Crystal, Symmetry, Case, Theory, Result
bismuth antimonide Bi₃Sb, "R3m, rhombohedral", -, PET-OMAD-S (machine-learned potential), volume 33.3 Å³ per atom
Ge2TeSe, -, "sheet, -1% uniaxial strain along a shortest lattice vector", PBE, transverse strain in the plane 0.807 %
ordered Mg₂Sn₀.₅Si₀.₅O₄, "P2/m, monoclinic", pressurized to 12 GPa, PBE, calculated band gap 3.88 eV
Sr2PdO3, Immm, -0.75% biaxial strain in the (100) plane, r2SCAN, "energy relative to the unstrained cell 1.855 meV/atom; mean in-plane stress, positive in tension -2.416 GPa"